{"compound": "amorphous SiO₂ network", "system": "reaction Si-O + H2S → Si-SH + H-O of one molecule with one Si-O bond, lowest value found among bonds of this type", "method": "r²SCAN on r²SCAN+rVV10 geometries", "remark": "the same calculation in r2SCAN+rVV10 missed its lab check on reaction energies; a learned potential made the glass", "reaction energy (from the free gas and the empty glass, negative if favourable) [eV]": 0.25}
{"compound": "clean Mo(110) surface", "system": "reaction Et2S2 → C2H5S* + C2H5S* (Et2S2 = diethyl disulfide), simulation cell cross-section 1.12 nm²", "method": "rev-vdW-DF2//r²SCAN+rVV10", "remark": "not checked against measurements", "reaction energy (from the separated reactants to the adsorbed products) [eV]": -5.26}
{"compound": "the reaction SiHCl2* → SiCl2* + H* on Ni/Si-terminated NiSi(111)", "method": "optB88-vdW//rev-vdW-DF2", "remark": "not checked against measurements", "reaction energy (each species adsorbed separately) [eV]": -0.50}
{"compound": "the reaction Rh(CH2CHCH2)(CO)* → Rh(CH2CHCH2)* + CO* on Rh(111)", "method": "rev-vdW-DF2", "remark": "this method puts whole depositions too far uphill", "reaction energy (each species adsorbed separately) [eV]": 0.08}
{"compound": "the reaction RuF5* + Zn* → RuF4* + ZnF* on Ru(0001)", "method": "rev-vdW-DF2", "remark": "this method puts whole depositions too far uphill", "reaction energy (each species adsorbed separately) [eV]": -0.47}
{"compound": "CHC* → C2* + H* on the Si-terminated Mo₅Si₃(110) surface", "method": "optB88-vdW//rev-vdW-DF2", "remark": "not checked against measurements", "reaction energy (each species adsorbed separately) [eV]": 0.92}
{"compound": "the reaction SiHBr* → SiH* + Br* on Si-terminated C49-TiSi2(021) (axes a < c < b)", "method": "RPBE//rev-vdW-DF2", "remark": "not checked against measurements", "reaction energy (each species adsorbed separately) [eV]": -0.51}
{"compound": "Cu2O(100) with 5.6 bridging OH per nm² (a model of copper's native oxide)", "system": "reaction [C5H7O2]* + Ru(tmm)(CO)3 → [C5H7O2]Ru(tmm)(CO)2* + CO (Ru(tmm)(CO)3 = tricarbonyl(trimethylenemethane)ruthenium) at a full inhibitor layer of acetylacetone (enol) (bound by Hacac + OH* → C5H7O2* + H2O; 2.8 per nm²), less one molecule per cell,, 1.43 nm² cell", "method": "optB88-vdW//r²SCAN+rVV10", "remark": "not checked against measurements", "reaction energy (from the separated reactants to the adsorbed products) [eV]": 0.83}
{"compound": "reaction Ti(C₂H₅)(CH₃)Cl₂* + H* → Ti(CH₃)Cl₂* + C₂H₆* on Al-terminated γ-TiAl(110)", "method": "RPBE//rev-vdW-DF2", "remark": "this method puts whole depositions too far uphill; may include the slab's own magnetism", "reaction energy (each species adsorbed separately) [eV]": -0.41}
{"compound": "a-HfO₂ (6.7 OH/nm²)", "system": "reaction HfCl4 → HfCl3* + Cl* at a full inhibitor layer of trimethoxy(propyl)silane (bound by Si(nPr)(OMe)3 + H* → SiC5H13O2* + CH4O; 2.5 per nm²), less one molecule per cell,, simulation cell cross-section 1.19 nm²", "method": "rev-vdW-DF2//r²SCAN+rVV10", "remark": "not checked against measurements; one patch of a glass that a learned potential made", "reaction energy (from the separated reactants to the adsorbed products) [eV]": -1.05}
{"compound": "clean W(110) surface", "system": "reaction [Cl]* + Hf(NMe2)4 → NMe2* + [Cl]Hf(NMe2)3 (Hf(NMe2)4 = tetrakis(dimethylamido)hafnium) at a full inhibitor layer of chlorotrimethylsilane (bound by SiMe3Cl → SiC3H9* + Cl*; 2.0 per nm²), simulation cell cross-section 1.48 nm²", "method": "rev-vdW-DF2//r²SCAN+rVV10", "remark": "not checked against measurements", "reaction energy (from the separated reactants to the adsorbed products) [eV]": -0.35, "reaction energy (from the separated reactants to the separated products) [eV]": 0.39}
{"compound": "a-Ta₂O₅ (4.7 OH/nm²)", "system": "reaction C5H7O2* + H* → Hacac at a full inhibitor layer of acetylacetone (enol) (bound by Hacac + OH* → C5H7O2* + H2O; 3.1 per nm²), simulation cell cross-section 1.27 nm²", "method": "HSE06-D3(BJ)//r²SCAN+rVV10", "remark": "r2SCAN+rVV10 missed its lab check on layers' densities and losses; one patch of a glass that a learned potential made; other bonds change too; the slab has a lower form", "reaction energy (to the separated products) [eV]": 1.05}